Computed values

* the gas-phase reaction Al(C2H5)2(dmap) → Al(dmap) + CH3CH2CH2CH3, dmap: 1-dimethylamino-2-propoxide: ωB97M-V//PBE0-D3(BJ) (remark: not checked against measurements) ΔH_298K of reaction 130.8 kJ mol⁻¹
* amorphous InGaZnO_x (In/Ga/Zn molar ratio 1/3/6), O atom (neighbours Zn at 1.93 Å (which has 4 O), In at 2.14 Å (6 O), In at 2.15 Å (5 O); 5.01 Å from the defect) at an O vacancy holding two H (charge +1; as two H on metals; the missing O was bonded to 4 Zn; nearest metals Zn at 1.8 Å, Zn at 2.1 Å, Zn at 2.5 Å, Zn at 2.8 Å and Ga at 3.4 Å): r2SCAN (remark: a learned potential made the glass; the structure isn't a minimum in HSE06; this form is never the stable one in HSE06) site-projected s spin magnetisation (PAW sphere) 0.003 electrons, p spin population ρp inside the atom's PAW sphere 0.140 electrons
* ZnInGaO4 (R3m), hafnium incorporated on the gallium sublattice (HfGa), ordered model, charge +1, no free-carrier scattering, averaged over directions: r2SCAN + T-matrix and Boltzmann transport (remark: this method missed its lab check on dopants that give free carriers; the defect's scattering is probably a little low; the real, disordered material conducts heat much less well) phonon thermal conductivity at 300 K and a defect density of 1 × 10¹⁷ cm⁻³ 24.8 W/(m K), lattice component of the thermal conductivity at 300 K with 1 × 10¹⁸ defects per cm³ 24.7 W/(m K), lattice heat conductivity for 1 × 10¹⁹ defects per cubic centimeter at 300 K 24.2 W/(m K), κph (T = 300 K, N_def = 1 × 10²⁰ cm⁻³) 21.0 W/(m K), lattice part of the thermal conductivity at 300 K with 1 × 10²¹ defects per cm³ 12.5 W/(m K)
* gas-phase reaction Y(dmae)3 → Y(dmae)2 + dmae, dmae: 2-dimethylaminoethoxo: ωB97M-V//PBE0-D3(BJ) (remark: not checked against measurements; the functionals disagree widely) BDE at 298 K 549.8 kJ mol⁻¹, reaction Gibbs energy, ΔrG, at T = 298 K and p = 1 bar 485 kJ mol⁻¹, reaction Gibbs energy, ΔrG, at T = 500 K and p = 1 bar 438 kJ mol⁻¹, reaction Gibbs energy, ΔrG, at T = 700 K and p = 1 bar 392 kJ mol⁻¹
* wurtzite GaN (P63mc), silicon incorporated on the nitrogen sublattice (SiN), net spin 0 μB at charge +5 and 1 μB at charge +4: r2SCAN (remark: it has rearranged away from the named sites; one charge is never the lowest (negative U); the same atoms are lower as another defect; an unsure charge correction; such values missed their lab check) ΔE_rel at q = +5, initial geometry q = +4 0.62 eV, Huang–Rhys factor in charge state +5, starting from the geometry of charge state +4 31, effective phonon energy at charge +5, +5/+4 configuration coordinate 16 meV, ΔE_rel at q = +4, initial geometry q = +5 1.01 eV, Huang–Rhys factor in charge state +4, starting from the geometry of charge state +5 44, effective phonon energy at charge +4, +5/+4 configuration coordinate 20 meV
* cation-codoped polar orthorhombic HfO2 containing Gd (3.12% of cation sites) and Nb (3.12% of cation sites), stress-free, one quasi-random Hf30GdNbO64 cell, uniform polarization reversal with the polar and spacer layers swapping roles: r2SCAN+rVV10 (remark: not checked against measurements; another path to the same state is lower) switching barrier Eb 85.5 meV per formula unit
* (-111)-oriented monoclinic HfO2 after surface hydroxylation (2.3 × 10¹⁴ terminal and 2.3 × 10¹⁴ bridging OH groups/cm²), surface O atom (bonded to 3 Hf, and to Hf of the adsorbate; 1.3 Å below the adsorbate-free surface's top heavy atom) beside the adsorbed product of the step O-Hf(NEtMe)3* → O-HfH(NEtMe)2* + MeN=CHMe (earlier: Hf(NEtMe)4 binds at O-H and loses NEtMe as HNEtMe), coverage 0.76 per nm²: r2SCAN+rVV10 (remark: the product may have lower forms) minimum O–Hf bond length 2.19 Å, longest O-Hf bond distance 2.30 Å, O(surface)-Hf(adsorbate) bond distance 2.14 Å
* otherwise clean Ge(001)-2×1 with in-plane strain ε∥ = −3.0%, reaction H* + H* → H2(g) (recombinative desorption) at the two atoms of one dimer (Ge-H and Ge-H), 2.41 nm² cell: r2SCAN+rVV10 (remark: this method missed its lab check on barriers; a higher saddle may lie on the way; other bonds change too; the surface rearranged as it relaxed) energy barrier 1.97 eV, barrier for the back reaction of the adsorbed products 0.84 eV